Computed values

Formula	Symmetry	Method	Remark	Enthalpy of formation [eV atom⁻¹]
AlB<sub>4</sub>N<sub>4</sub>P	R3m	LDA	doubtful: it includes the strain energy of another functional's geometry	-0.98
InSiP	R3m	LDA	doubtful: it includes the strain energy of another functional's geometry	-0.09
HgZn2S2Te	P3m1	r²SCAN	-	-0.56
ordered PdIn<sub>0.5</sub>Ga<sub>0.5</sub>	Fm-3m	rev-vdW-DF2	-	-0.46
KNaMg<sub>2</sub>As<sub>2</sub>	P4mm	LDA	-	-0.68
InGa3Sb4	Pmm2	GGA-PBEsol	-	-0.10
LiC<sub>2</sub>S<sub>2</sub>	C2/m	GGA-PBEsol	-	-0.07
Cd3SSeTe	Cm	r2SCAN+D4	doubtful: it includes the strain energy of another functional's geometry	-0.68
WNi<sub>3</sub>Cd<sub>2</sub>	P4/mmm	MS0	-	0.11
GaAl<sub>3</sub>NAs<sub>3</sub>	P3m1	optB88-vdW	doubtful: it includes the strain energy of another functional's geometry	-0.47
ordered Ti<sub>0.5</sub>Hf<sub>0.5</sub>Ga<sub>3</sub>	P4/mmm	MS2	-	-0.41
TaNi<sub>2</sub>Ga	P4/mmm	GGA-PBEsol	-	-0.34
LaYSc2Sb2	Imma	LDA	doubtful: it includes the strain energy of another functional's geometry	-0.92
Au<sub>6</sub>LiAg	Cmmm	rev-vdW-DF2	doubtful: it includes the strain energy of another functional's geometry	-0.19
Ga<sub>2</sub>Al<sub>4</sub>P<sub>5</sub>As	P3m1	r2SCAN+D3(BJ)	-	-0.63
Hf<sub>4</sub>SbAs<sub>3</sub>Bi<sub>4</sub>	I4mm	PET-OMat-S (machine-learned potential)	-	-0.15
ordered Sn<sub>0.5</sub>Ge<sub>0.5</sub>P	I-42d	r2SCAN-L	-	0.17
Ti<sub>3</sub>C	R-3c	GGA-PBEsol	-	-0.47
Cu5Al	Cmmm	MACE-MPA-0 (machine-learned potential)	-	-0.13
MgZnCuInS<sub>4</sub>	I-4	r2SCAN-L	-	-0.94
MgSn2Sb2	Cmc21	HSE06	-	-0.04
ordered Na<sub>0.5</sub>Li<sub>1.5</sub>Te	P-4m2	LDA	-	-0.99
Ti6GeSi	P-6m2	r²SCAN	-	-0.47
MgNi	P4/mmm	SOGGA11	-	-0.17